First-principles data

Formula	System	Method	Result
gaseous SiF(OMe)	name: fluoro(methoxo)silicon	ωB97X-D3(BJ)	Si-F distance 1.627 Å; Si-O distance 1.629 Å; F-Si-O angle 102 degrees
gas-phase transition state leading from MoF$_{6}$ and cyclic CH$_{2}$SiH$_{2}$CH$_{2}$SiH$_{2}$ to Mo(CH$_{2}$SiH$_{2}$CH$_{2}$SiH$_{2}$F)F$_{5}$	singlet path; second reactant: a molecular model of a carbosilane ring of two Si; surface modeled: a low-k organosilicate	ωB97X-D3(BJ)	Si-F distance (forming bond) 2.10 Å; Si-F Mayer bond order (forming bond) 0.31